DFT results

[DFT-r2SCAN] WSTe, neutral missing S atom (v_S) in a sheet, supercell of 36 atoms: CBM depth below vacuum = 4.12 eV
[DFT-PBEsol] Cd2HgTe3, (010) film, about 14 Å thick ({110} on the underlying cubic axes): CBM depth below vacuum = 4.24 eV
[DFT-r2SCAN] SrCaGe (100) [P4/nmm], 12.2-Å-thick slab: CBM depth below vacuum = 2.60 eV
[DFT-r2SCAN] Ga2AlP3 (100) [C2], 11.6-Å-thick slab: CBM depth below vacuum = 4.18 eV
[DFT-HSE06] CsH2N [P21/m], (110) surface, 9.6 Å film: CBM depth below vacuum = 0.82 eV
[DFT-HSE06] AgInGeO4 [I-4], (100) surface, 5.4 Å film: CBM depth below vacuum = 5.44 eV
[HSEsol] scandium(III) telluride (Sc2Te3) [R-3], (11-20) surface, 3.5-Å-thick slab: CBM depth below vacuum = 3.94 eV
[DFT-r2SCAN] Li5ReN4 [Pmmn], (010) surface, 10.0 Å film: CBM depth below vacuum = 1.40 eV
[mTASK] TiSiO4 [P63mc], (10-10) surface, 4.8 Å film: CBM depth below vacuum = 4.16 eV
[DFT-r2SCAN] YMoN3 (010) [P2_1/m], 5.4-Å-thick slab: CBM depth below vacuum = 2.93 eV
[v2-sregTM] CuSiAsS (11-20) [R3m], 3.8-Å-thick slab: CBM depth below vacuum = 4.07 eV
[DFT-r2SCAN] Gd2SCl4 [C2/c], (001) surface, 3.4 Å film: CBM depth below vacuum = 3.72 eV
[r2SCAN+D3(BJ)-ATM] Rb4IrO4 [I4/m], (100) surface, 12.2 Å film (remark: not the ground state): CBM depth below vacuum = 1.01 eV
[rVV10] HfSnPtSe6 [R3], freestanding sheet, 2-layer stack: CBM depth below vacuum = 5.15 eV
[DFT-HSE06] silver selenide (Ag2Se) [Pnma], (001) surface, 13.8-Å-thick slab: CBM depth below vacuum = 5.25 eV
[HSE03] Rb2PbO3 (110) [Pnma], 7.9-Å-thick slab: CBM depth below vacuum = 2.08 eV
[DFT-HSE06] Cu2ZnSnSeTe3 (010) [Cm], 12.7-Å-thick slab: CBM depth below vacuum = 4.22 eV
[DFT-r2SCAN] RbIn4I5, thin (100)-oriented layer, ~11 Å slab cut parallel to the {310} planes of the cubic parent structure: CBM depth below vacuum = 2.51 eV
[DFT-PBEsol] strontium peroxide (SrO2) [Immm], (010) surface, 10.9-Å-thick slab: CBM depth below vacuum = 2.33 eV
[DFT-HSE06] zinc metasilicate (ZnSiO3) [Pnc2], (010) surface, 14.4-Å-thick slab: CBM depth below vacuum = 3.11 eV
[DFT-PBEsol] cadmium cyanamide (CdCN2) [R-3m], (10-10) surface, 6.1-Å-thick slab: CBM depth below vacuum = 4.70 eV
[DFT-PBEsol] ordered Hg0.5Zn0.5Se0.5Te0.5 (100) [Pmn2_1], 6.4-Å-thick slab: CBM depth below vacuum = 4.03 eV
[HISS] InGaAlP3 [Cc], (010) surface, 5.9 Å film: CBM depth below vacuum = 4.43 eV
[DFT-HSE06] potassium metathioborate (KBS2) [R-3c], (10-11) surface, 10.7-Å-thick slab: CBM depth below vacuum = 2.32 eV
[DFT-HSE06] CdSnWO6 (100) [P4_2nm], 9.7-Å-thick slab: CBM depth below vacuum = 4.81 eV
[DFT-r2SCAN] MnPt3O8, neutral missing O atom (v_O) (next to 3 Pt) in a sheet, supercell of 36 atoms (remark: not the ground state): CBM depth below vacuum = 6.04 eV
[HSEsol] SrTiNiAs2 (100) [I-4m2], 3.9-Å-thick slab: CBM depth below vacuum = 3.00 eV
[DFT-HSE06] MgCdZnTe3 (010) [Imm2], 4.5-Å-thick slab: CBM depth below vacuum = 3.05 eV
[HISS] K2NaNbSe4 (100) [I-42m], 12.0-Å-thick slab: CBM depth below vacuum = 3.66 eV
[LAK] Cs2PdSb2 (010) [Cmcm], 15.1-Å-thick slab (remark: doubtful: the k-points may have missed a band edge, or a crossing of bands): CBM depth below vacuum = 1.35 eV
[DFT-HSE06] ordered Mg0.2Cd0.8Se0.4Te0.6 (11-20) [R3m], 8.9-Å-thick slab: CBM depth below vacuum = 3.77 eV
[DFT-r2SCAN] AgCd2AlS4 (100) [I-42m], 11.5-Å-thick slab: CBM depth below vacuum = 4.89 eV